Calculated properties

compound & system & method & remark & distance from the Sc atom to its nearest neighbour, O (charge +1) [Å] & displacement of the Sc atom from the lattice site (charge +1) [Å] \\
\hline
tetragonal lead titanium oxide & Sc_Ti & r2SCAN & this charge state isn't settled & 2.02 & 0.13 \\